Computed values

Formula, Space group, Functional, Net magnetic moment [μB per atom]
RbEu(SO4)2, C2/c, DFT (r2SCAN), 0.5